DFT results

- amorphous InGaZnO4 (cooled at 3 K/ps), O atom (bonded to 1 In and 2 Ga at 1.87 to 2.15 Å), defect-free, quenched sample 3: r2SCAN with semicore states (remark: such values missed their lab check; a learned potential made the glass) C_Q (e²qQ/h) of ¹⁷O 5.04 MHz